PBEsol gives Cs2SrS2O8 (No. 166) a lowest optical phonon at the zone centre (negative if imaginary) of -55.93 cm⁻¹, a mean electronic relative permittivity of 2.750, a long-wavelength refractive index (mean over directions) of 1.658 and a birefringence (extraordinary less ordinary index) of -0.014.